HSE06@PBE run on Ba₂CaMoO₆ (No. 225), -1.5% biaxial strain in the (001) plane finished: computed Eg = 3.9 eV
PBE+U run on CsF₆KMn₂ (No. 123) finished: heat of formation = -3.0 eV per atom
DFT (PBE) run on spinel mercury chromium sulfide, +0.5% uniaxial strain along [001] finished: mean density of states in a window of roughly ±0.4 eV centred on EF = 0.049 states/eV per atom, spin polarisation near the Fermi level = 39.29 %, max. atomic spin moment ms = 3.026 μB [observed: unstrained HgCr2S4 (Fd-3m): ordered moment = 2.71 μB (for Cr, 4.2 K)]
PBE+D3(BJ) run on indium monotelluride (No. 187), on the lattice of InSe (remark: without LO-TO splitting) finished: highest-frequency Γ mode without LO–TO splitting = 238 1/cm
PET-MAD-S 1.6 (machine-learned potential) run on LaSc2S4Br (P4/mmm) finished: GH = 15.26 GPa, VRH Young's modulus = 41.84 GPa, single-crystal elastic constant C11 = 85.77 GPa, single-crystal elastic constant C12 = 58.32 GPa, single-crystal elastic constant C13 = 32.72 GPa, single-crystal elastic constant C33 = 75.49 GPa
DFT (PBE) run on Hg₂S₄SeZn₃ (No. 44), +4.5% shear strain between [100] and [010] finished: directionally averaged hole effective mass (harmonic mean) = 0.147 m_e, strain energy = 2.098 meV/atom, shear stress σs = 0.635 GPa
DFT (PBEsol) run on CsCl-type cobalt aluminide finished: mean density of states in a window of roughly ±0.2 eV centred on EF = 0.418 states/eV per atom, Fermi-surface average of vF = 3.232 10⁵ m/s
PBE+D3(BJ) run on HfS₄Sn (No. 10), -1.5% biaxial strain in the (100) plane finished: strain energy = 4.922 meV/atom, avg. in-plane stress (+ = tension) = -2.365 GPa
DFT (PBEsol) run on AgFe₂InTe₄ (No. 121) finished: net magnetic moment μ = 0.0 Bohr magnetons per atom
DFT (PBEsol) run on ordered SiS₀.₅Se₁.₅ (No. 5) finished: electron band mass = 0.49 m_e
DFT (PBEsol) run on Cl₄CsLa (No. 166), at 4.5 GPa finished: atomic volume = 28 Å³/atom
DFT (PBE) run on Mn₆Mo₂Ni₃V (No. 166) finished: atomic volume = 12 Å³/atom